DFT results

We ran RPBE//rev-vdW-DF2 on AlCl3F adsorbed on Al-terminated Al3Ti(110) (remark: the same calculation in rev-vdW-DF2 missed its lab check; some starts fell apart, so it may be short-lived) and found that its E_form using solid Al and HCl, HF and H₂ gases as references is -5.20 eV.
When a free-standing (100) film of 6 cation layers cut from monoclinic (P21/c) ZrO2 (at +1.5% biaxial strain, bare) is calculated with r2SCAN+rVV10 (remark: this method missed its lab check), the Δd_1,2/d_bulk (cation layers counted from the surface, average of both surfaces) is -2.3 %, the Δd_2,3/d_bulk (cation layers counted from the surface, average of both surfaces) is 0.2 % and the Δd_3,4/d_bulk (cation layers counted from the surface, average of both surfaces) is -0.3 %.
We ran r²SCAN on interstitial H (Hᵢ) in C-type Y₂O₃ (charge -1, C3 symmetry, atom: the defect's H, with 4 Y and 6 O as neighbours) and found that its Einstein frequency along the stiffest axis (all other atoms fixed) is 1124 cm-1, its Einstein wavenumber along the intermediate principal axis (all other atoms fixed) is 1121 cm-1 and its Einstein wavenumber along the softest principal axis (all other atoms fixed) is 971 cm-1.
We ran r2SCAN+rVV10 on the etch step (*Si)SiH2Cl → *SiH + SiHCl(g) (SiHCl leaving) on Si(111) with one H on each top Si atom (1.15 nm² cell) (remark: this method missed its lab check on barriers; the products lie above the transition state; the saddle covers only part of the step) and found that its Ea is 1.79 eV and its maximum energy climb along the path through desorption, from any state to a later one is 2.54 eV.
When AlClI2 adsorbed on Al/Ir-terminated IrAl(110) is calculated with detailed balance with unit sticking on optB88-vdW//rev-vdW-DF2 (remark: the same calculation in rev-vdW-DF2 missed its lab check on binding energies), the log10 of the desorption rate constant in s⁻¹ at 200 °C is -15.2, the log10 of the desorption rate constant in s⁻¹ at 300 °C is -9.6 and the log10 of the desorption rate constant in s⁻¹ at 400 °C is -5.6.
We ran r²SCAN on an O atom (bonded to 1 In and 3 Zn at 1.96 to 2.12 Å) in amorphous In-Zn-O with In:Zn = 1:3 (defect-free, quenched sample 1) (remark: such values missed their lab check; a learned potential made the glass) and found that its NQCC C_Q for ¹⁷O is 1.23 MHz and its quadrupolar asymmetry parameter ηQ is 0.34.
We ran HSE06 on r2SCAN+rVV10 geometries on a vacancy of O at the 180° domain wall on (100) in tetragonal PbTiO3 (with a and b clamped to SrTiO3, charge +2, defect at (0, 0.5, 0.5) of the non-polar parent's cell, one defect per 65 Å² of wall) (remark: not checked against measurements; uncorrected for its images' field, which can attract the wall) and found that its defect binding energy at the domain wall, where positive values favour binding is 0.341 eV and its abs(ΔE) between the two domains is 0.002 eV.
When wurtzite GaN with B on 16.7% of the cation sites (stress-free, one quasi-random Ga40B8N48 cell, single domain) is calculated with HSE06 (remark: not checked against measurements; functionals disagree widely), the piezoelectric stress coefficient e33 is 0.17 C m⁻².
We ran r2SCAN-D4//ωB97X-D3(BJ) on the gas-phase dissociative ionization e⁻ + Ag(CNMe) → Ag + CNMe⁺ + 2 e⁻ (CNMe: methyl isocyanide) (remark: not checked against measurements) and found that its thermodynamic threshold energy at 0 K is 11.53 eV.
When RuCp2 adsorbed on bare amorphous InGaZnO4 (coverage 0.86 per nm², intact) is calculated with HSE06-D3//r2SCAN+rVV10 (remark: not checked against measurements; one small patch, and a learned potential made the glass; a bond of the surface opens), the adsorption energy (negative if bound) is -1.77 eV.
We ran rev-vdW-DF2 on the reaction SiCl2* → SiCl* + Cl* on Si-terminated C54-TiSi2(111) precovered with 17.6 Si per nm² (1.36 nm² cell) (remark: not checked against measurements; the surface itself rearranges; the layer rearranges into a lower form than its reference; an adsorbed state may be short-lived; the layer has a lower arrangement that the search missed; the search may have missed a lower arrangement of the layer) and found that its reaction energy E_rxn, non-interacting separate adsorbates is 0.05 eV.
We ran r2SCAN+rVV10 on clean GaAs(110) with adsorbed WF₆ (coverage 0.74 per nm², intact) (remark: this method missed its lab check) and found that its adsorption energy (negative if bound) is -0.58 eV.
We ran r2SCAN+rVV10 on the band of the Si-O stretch of OH bonded to Si (mixed with the motion of the slab's own bonds; 4 modes per cell) at the reacting site before the step O-H* + SiMe3(NMe2) → O-SiMe2(NMe2)* + CH4 on amorphous SiO₂ with a surface OH density of 4.1 nm⁻² (1.5 nm² cell) (remark: such values missed their lab check in r2SCAN+rVV10; one small patch, and a learned potential made the glass) and found that its harmonic wavenumber of the lowest mode in the band is 917 cm-1, its max. harmonic freq. in the band is 998 cm-1, its harmonic frequency (E ⊥ surface) is 992 cm-1 and its harmonic IR band position for light polarized parallel to the surface is 952 cm-1.
When a pair of neutral Cu and Br atoms in vacuum (lowest electronic state found, spin-unrestricted) is calculated with scalar-relativistic r2SCAN, the ⟨S²⟩ at 0.6 Å is 0.00, the ⟨S²⟩ at 0.7 Å is 2.01, the ⟨S²⟩ at 0.8 Å is 0.00, the ⟨S²⟩ at 0.9 Å is 0.00, the ⟨S²⟩ at 1 Å is 0.00 and the ⟨S²⟩ at 1.1 Å is 0.00.
When an O interstitial (Oᵢ) in o-HfO₂ [Pca2₁, orthorhombic] (charge -1, spin 1/2, about C1 symmetry, nucleus: O with 3 Hf at 2.01 to 2.22 Å, 3.93 Å from the atom with the most spin) is calculated with DD-PBE0 on HSE06 geometries (remark: this charge is never the stable one; the electron may be partly the host's own), the ¹⁷O isotropic hyperfine coupling constant is -2.12 MHz, the ¹⁷O dipolar hyperfine coupling T (A∥ = a_iso + 2T) is -3.33 MHz, the oxygen-17 quadrupole coupling constant (QCC) is 2.02 MHz and the spin-up minus spin-down electron count in the atom's Voronoi cell is 0.017 electrons.
When an O atom (bonded to 2 Ga and 1 Zn at 1.82 to 1.94 Å) in amorphous InGaZnO_x (In/Ga/Zn molar ratio 3/1/2) (defect-free, quenched sample 1) is calculated with LAK on r2SCAN geometries (remark: such values missed their lab check; a learned potential made the glass), the NQCC C_Q for ¹⁷O is 5.51 MHz.